Calculated properties

MoTi (P4/nmm) by DFT (PBEsol) → V/N 15.7 Å3/atom